When orthorhombic zirconium titanium nitride (ZrTi₂N₃) (space group Immm, No. 71) (biaxially strained by +0.5% in the (010) plane) is calculated with AM05, the density of electronic states g(E) within roughly 0.2 eV on either side of the Fermi level is 0.419 states/eV per atom.
When rhombohedral Ta-Mn-Al compound Ta₃Mn₃Al₂ (space group R3m, No. 160) (in the V₃Mn₃Al₂ lattice) is calculated with PBEsol, the density of electronic states g(E) within roughly 0.2 eV on either side of the Fermi level is 0.823 states/eV per atom and the largest on-site spin moment is 0.000 μB.
We ran PBE on Ti3Sb (space group Pm-3n) (-2.4% uniaxial strain along [001], other dimensions held) and found that its density of electronic states g(E) within roughly 0.2 eV on either side of the Fermi level is 1.657 states/eV per atom, its ΔE vs. the undeformed cell is 7.090 meV atom⁻¹ and its stress along the uniaxial loading direction (positive for tension) is -5.186 GPa.
We ran r2SCAN on rhombohedral lead mercury selenide (PbHgSe₂) (space group R3̄m, No. 166) (remark: doubtful) and found that its density of electronic states g(E) within roughly 0.2 eV on either side of the Fermi level is 0.100 states/eV per atom.
We ran TPSS on monoclinic Nb-W-Mo compound Nb₂W₂Mo (space group Cm, No. 8) and found that its density of electronic states g(E) within roughly 0.2 eV on either side of the Fermi level is 0.509 states/eV per atom.
We ran r2SCAN on rhombohedral zirconium molybdenum nitride (ZrMoN₂) (space group R3̄m, No. 166) (+4.5% uniaxial deformation along [11̄00]) and found that its density of electronic states g(E) within roughly 0.2 eV on either side of the Fermi level is 0.607 states/eV per atom and its average band velocity magnitude at EF is 3.689 10⁵ m/s.
We ran PBE on monoclinic Ag-Cu-Ni-Sn compound AgCu₃Ni₂Sn₂ (space group Pm, No. 6) (biaxially strained by +2% in the (001) plane) and found that its density of electronic states g(E) within roughly 0.2 eV on either side of the Fermi level is 0.443 states/eV per atom.
When orthorhombic chromium titanium hafnium nitride (CrTi₂HfN₄) (space group Pmmm, No. 47) (biaxially strained by -2% in the (001) plane) is calculated with rVV10, the density of electronic states g(E) within roughly 0.2 eV on either side of the Fermi level is 0.376 states/eV per atom, the spin polarization near EF is -8.07 % and the largest on-site spin moment is 1.873 μB.
We ran LDA on RuCo3 (space group C2/m) and found that its density of electronic states g(E) within roughly 0.2 eV on either side of the Fermi level is 1.643 states/eV per atom, its average band velocity magnitude at EF is 2.493 10⁵ m/s, its spin polarization near EF is -9.69 % and its largest on-site spin moment is 1.026 μB.
We ran LDA on rhombohedral lithium platinum fluoride (LiPtF₆) (space group R3̄, No. 148) (biaxially strained by +1.5% in the (0001) plane) and found that its density of electronic states g(E) within roughly 0.2 eV on either side of the Fermi level is 0.963 states/eV per atom.
When cubic Na-In compound NaIn (space group Pm3̄m, No. 221) is calculated with PBE, the density of electronic states g(E) within roughly 0.2 eV on either side of the Fermi level is 0.518 states/eV per atom and the average band velocity magnitude at EF is 10.52 10⁵ m/s.
We ran PBEsol on rock salt InAs and found that its density of electronic states g(E) within roughly 0.2 eV on either side of the Fermi level is 0.565 states/eV per atom, its average band velocity magnitude at EF is 8.501 10⁵ m/s, its shear modulus (VRH average) is 28.42 GPa, its E_VRH is 75.37 GPa, its ΔE relative to the ZB phase is 134.1 meV atom⁻¹ and its Poisson's ratio νH in the Hill approximation is 0.326. When InAs (F-43m) is measured, the shear modulus is 28 GPa, the Young's modulus is 74 GPa and the Poisson's ratio is 0.28 (polycrystal).